DFT results

Compound & Symmetry & System & Theory & Remark & Result \\
\hline
WPd$_{9}$Au$_{2}$ & I4/mmm & - & LDA & doubtful & density of states within about 0.4 eV of the Fermi level 0.919 states/eV per atom \\
Zr$_{6}$FeCd$_{5}$ & Immm & - & LDA & - & density of states within about 0.4 eV of the Fermi level 0.795 states/eV per atom \\
Ag$_{3}$Rh$_{3}$Ir$_{6}$Al$_{4}$ & Cm & at p = 8 GPa & HSE06 & - & density of states within about 0.4 eV of the Fermi level 0.563 states/eV per atom \\
HfMo3Se2Te6 & P3m1 & - & HSE06 & - & density of states within about 0.4 eV of the Fermi level 0.128 states/eV per atom \\
Al$_{9}$Y$_{3}$N$_{2}$ & P$\bar{3}$m1 & - & HSE06 & - & density of states within about 0.4 eV of the Fermi level 0.361 states/eV per atom \\
Zn$_{5}$Ir$_{6}$Al & Immm & uniaxial strain ∥ [100]: -2% & vdW-DF & - & density of states within about 0.4 eV of the Fermi level 0.686 states/eV per atom \\
NbMo$_{3}$Se$_{7}$Te & P3m1 & -2% isotropic strain within the (0001) plane & GFN1-xTB (tight binding) & - & density of states within about 0.4 eV of the Fermi level 0.383 states/eV per atom; energy relative to the unstrained cell 6.683 meV/atom; mean in-plane stress, positive in tension -2.833 GPa \\
PdAu & Fd-3m & - & PBEsol & doubtful: the k-mesh, or the interpolation on it, may be too coarse & density of states within about 0.4 eV of the Fermi level 0.836 states/eV per atom \\
NiAg & Pmma & spins ferromagnetic & r2SCAN & - & density of states within about 0.4 eV of the Fermi level 0.970 states/eV per atom; spin polarisation near the Fermi level -61.48 %; largest spin moment on one atom 0.533 μB \\
W3ZrS7Te & P3m1 & at 2 GPa & TM & doubtful: the average over energy may be far from the value at the Fermi level itself, and can even change the other way & density of states within about 0.4 eV of the Fermi level 0.158 states/eV per atom \\
TiWS$_{2}$Se$_{2}$ & P$\bar{3}$m1 & +0.5% isotropic strain within the (0001) plane & GFN1-xTB (tight binding) & doubtful: it relaxed to a cell whose proportions differ from the given one's by over 8% & density of states within about 0.4 eV of the Fermi level 0.627 states/eV per atom; energy relative to the unstrained cell 0.558 meV/atom; mean in-plane stress, positive in tension 0.852 GPa \\
Sc$_{7}$BiO$_{4}$Se$_{8}$ & I4mm & cell parameters taken from Sc$_{7}$BiO$_{4}$S$_{8}$ & PBEsol & doubtful: the average over energy may be far from the value at the Fermi level itself, and can even change the other way & density of states within about 0.4 eV of the Fermi level 0.231 states/eV per atom \\
CsNpCuS$_{3}$ & Cmcm & uniaxial strain ∥ [010]: +3% & LDA & - & density of states within about 0.4 eV of the Fermi level 1.055 states/eV per atom; spin polarisation near the Fermi level 99.94 %; largest spin moment on one atom 2.851 μB; energy relative to the unstrained cell 2.959 meV/atom; uniaxial stress, positive in tension 1.339 GPa \\
Hf$_{3}$NbSe$_{8}$ & P$\bar{6}$m2 & - & HSE06+D3(BJ) & - & density of states within about 0.4 eV of the Fermi level 0.207 states/eV per atom \\
ordered TiTaSe$_{3.5}$Te$_{0.5}$ & Pm & - & rev-vdW-DF2 & - & density of states within about 0.4 eV of the Fermi level 0.479 states/eV per atom \\
Mg$_{6}$ZnAl & Amm2 & - & vdW-DF2 & - & density of states within about 0.4 eV of the Fermi level 0.395 states/eV per atom \\
Ta$_{4}$V$_{3}$CrFe$_{4}$ & P2/m & - & HSE06 & - & density of states within about 0.4 eV of the Fermi level 0.586 states/eV per atom \\
Au$_{7}$AgCuSn$_{3}$ & Imm2 & uniaxial strain ∥ [010]: -2.4% & r2SCAN & - & density of states within about 0.4 eV of the Fermi level 0.306 states/eV per atom; energy relative to the unstrained cell 1.363 meV/atom; uniaxial stress, positive in tension -0.912 GPa \\
Ti$_{5}$CuNi$_{2}$ & P4$_{2}$/mmc & - & PBEsol & - & density of states within about 0.4 eV of the Fermi level 1.493 states/eV per atom; highest zone-centre vibration of the computed cell 280.5 cm⁻¹; energy relative to the I4/mmm order -3.361 meV/atom \\
ScGe$_{3}$BiTe$_{6}$ & R3m & - & v2-sregTM & doubtful: the average over energy may be far from the value at the Fermi level itself, and can even change the other way & density of states within about 0.4 eV of the Fermi level 0.334 states/eV per atom \\
ZrTaNbReS8 & Cm & - & rev-vdW-DF2 & - & density of states within about 0.4 eV of the Fermi level 0.350 states/eV per atom \\
Ti3Pt12Cu & P4/mmm & on the lattice of Mn3Pt12Cu & PBEsol & - & density of states within about 0.4 eV of the Fermi level 0.567 states/eV per atom; shear modulus (Hill average) 118.2 GPa; Young's modulus (Hill average) 311.3 GPa; elastic constant C11 403.1 GPa; elastic constant C12 227.5 GPa; elastic constant C13 224.4 GPa \\
Hf$_{2}$Ta$_{7}$C$_{6}$ & P1 & - & r2SCAN+SOC & - & density of states within about 0.4 eV of the Fermi level 0.260 states/eV per atom \\
Cr$_{2}$MoZn$_{12}$ & I4/m & cell parameters taken from Cr$_{2}$MoAu$_{12}$ & MVS & doubtful: the average over energy may be far from the value at the Fermi level itself, and can even change the other way & density of states within about 0.4 eV of the Fermi level 0.467 states/eV per atom \\